amorphous WO3 with 4.1 OH per nm² (a model of tungsten's native oxide), HfCl4 adsorbed on a full inhibitor layer of trimethoxy(propyl)silane (bound by Si(nPr)(OMe)3 + H* → SiC5H13O2* + CH4O; 2.0 per nm²), less one molecule per cell,, 1.46 nm² cell | r²SCAN+rVV10 (remark: one patch of a glass that a learned potential made) | shortest distance from the molecule's Hf to an inhibitor's O: 2.35 Å | shortest distance from the molecule's Hf to the surface's O: 2.27 Å | height of the precursor's Hf above the undisturbed layer's top heavy atom: -1.4 Å | net Bader charge of the adsorbed molecule: -0.05 e
amorphous SiO2 with 4.1 OH/nm², HfCl4 adsorbed on a full inhibitor layer of benzoic acid (bound by PhCOOH + OH* → C7H5O2* + H2O; 3.4 per nm²), 1.45 nm² periodic slab model | r²SCAN+rVV10 (remark: one patch of a glass that a learned potential made; the slab has a lower form) | shortest distance from the molecule's Hf to an inhibitor's O: 2.19 Å | height of the precursor's Hf above the undisturbed layer's top heavy atom: -1.5 Å | net Bader charge of the adsorbed molecule: -0.06 e